Computed values

DFT (PBEsol) run on Ga₂In₅P₇ in R3m finished: transverse speed of sound in a polycrystal = 2.781 km/s, elastic Debye temperature = 320.5 K
r2SCAN meta-GGA run on InZn₃AgSe₅ in P1 finished: transverse speed of sound in a polycrystal = 2.004 km/s, elastic Debye temperature = 229.7 K